Simulation summary

At the r²SCAN+D3(BJ)-ATM+SOC level, alpha-YSF (P4/nmm) shows a calculated E$_g$ (direct) of 1.704 eV.